Within r²SCAN+U, O₅TaU (space group #17) is found to have a hole effective mass along the a axis of 11 m_e and an effective hole mass along the crystallographic c axis of 15 m_e.